Computed values

crystal	space group	case	theory	CBM depth below vacuum [eV]	lab value
(110)-oriented triclinic nickel metavanadate surface	-	outermost layer O, subsurface a half layer of O, O, V and V₂O₂, from the bulk band edges	HSE	5.87	-
(001)-oriented RuSbTe surface	P2₁	outermost layer Te, subsurface Sb, from the bulk band edges	HSE	3.50	-
(010)-oriented Ni₂Ba₂ClF₇ surface	P2₁/m	outermost layer a half layer of F, subsurface Ba₂Ni₂ClF, from the bulk band edges	r2SCAN+U	2.76	-
(001)-oriented HfZnN₂ surface	I4₁/amd	outermost layer N, subsurface ZnHf, from the bulk band edges	HSE	2.05	-
(010)-oriented β-stannous pyrophosphate surface	P1̄	outermost layer a half layer of O, subsurface Sn, from the bulk band edges	r²SCAN	3.32	-
(110)-oriented Pt₃Ta₂S₈ surface	Pbam	outermost layer Pt, subsurface S, S and Ta, from the bulk band edges	r²SCAN	4.71	-
CsNa2BO3	Pmmn	(110) surface, ending in half a plane of Cs over Na, from the bulk band edges	HSE	-1.55	-
(101)-oriented ordered Ga₀.₅Al₀.₅Sb surface	I4̄2d	outermost layer a half layer of Sb, subsurface Ga, Sb and Al, from the bulk band edges	HSE	3.42	-
HgWO4	C2/c	(110) surface, ending in half a plane of Hg over O, from the bulk band edges	HSE	4.22	-
(110)-oriented ordered In₀.₇₅Al₀.₂₅As surface	P4̄3m	outermost layer InAlAs₂, subsurface As, from the bulk band edges	HSE	4.41	-
PbC2O4·2H2O	Pnma	(100) surface, ending in 2 O over 2 H, from the bulk band edges	HSE	2.18	-
BaMgF4	Cmcm	(110) surface, ending in F over Ba, from the bulk band edges	r²SCAN	-0.75	-
(110)-oriented cesium dodecaborate surface	Fm3̄	outermost layer H, subsurface 2 H, B and B₂H₂, from the bulk band edges	r²SCAN	1.49	-
(110)-oriented tetragonal perovskite SnTiO₃ surface	P4mm	outermost layer a half layer of O, subsurface TiSnO, from the bulk band edges	r²SCAN	4.32	-
chalcopyrite ZnSnN2	I-42d	(101) surface, ending in half a plane of N over Zn, N and Sn, from the bulk band edges	r²SCAN	5.70	-
Sr2AlSbO6	Fm-3m	(100) surface, ending in Sr2O2 over AlSbO4, from the bulk band edges	r²SCAN	0.98	-
RbPbIO6	P6322	(10-12) surface, ending in O over O and 2 O, from the bulk band edges	HSE	5.37	-
(100)-oriented double perovskite strontium copper tellurate surface	-	outermost layer 2 O, subsurface Sr₂CuTeO₂, from the bulk band edges	r²SCAN	4.73	-
(101)-oriented MnBaSbF surface	P4/nmm	outermost layer Sb, subsurface MnF, from the bulk band edges	r2SCAN+rVV10	3.34	-
(331)-oriented vacancy-ordered double perovskite cesium tin(IV) iodide surface	-	outermost layer 2 I (out of CsI₃), subsurface CsI (out of CsI₃) and Sn, from the bulk band edges	HSE	5.73	-
Tl4SrMn3F12	Im-3m	(100) surface, ending in SrMn3F8 over F, from the bulk band edges	HSE	1.52	-
(111)-oriented Cr₅AlSe₈ surface	F4̄3m	outermost layer Cr, subsurface Al, from the bulk band edges	HSE	3.39	-
(100)-oriented IrIn₂O₆ surface	P4₂/mnm	outermost layer O, subsurface 2 O, from the bulk band edges	r²SCAN	6.94	-
(011̄2)-oriented 21R-silicon carbide surface	-	outermost layer Si, subsurface C, Si, C and Si, from the bulk band edges	HSE	3.72	SiC (4H, P63mc): electron affinity 3.2 eV
(010)-oriented MoLa₂CaO₆ surface	P2₁/c	outermost layer O, subsurface O and LaO, from the bulk band edges	HSE	2.21	-
CaGeO3 perovskite	Pnma	(120) surface, ending in O over O and Ca2Ge2O2, from the bulk band edges	HSE	4.14	-
Cu2ZnSiSe3S	Cm	(110) surface, ending in half a plane of Se over Zn, from the bulk band edges	HSE	3.89	-
(101̄1)-oriented BiBa₃N surface	P6₃/mmc	outermost layer a half layer of N, subsurface 2 Ba, from the bulk band edges	HSE	1.11	-
(101)-oriented V₂MgO₄ surface	I4₁/a	outermost layer a half layer of V, subsurface Mg, from the bulk band edges	r2SCAN+U	2.04	-
(001)-oriented Ba₅As₄ surface	Cmce	outermost layer 2 Ba, subsurface As, from the bulk band edges	HSE	1.02	-
(100)-oriented MgP₂ surface	P4₃2₁2	outermost layer 2 P, subsurface Mg, from the bulk band edges	r²SCAN	3.83	-
(112̄0)-oriented zinc sulfide surface	P3m1	outermost layer ZnS, subsurface ZnS, from the bulk band edges	HSE	3.39	ZnS (cubic, F-43m): electron affinity 3.9 eV (298 K)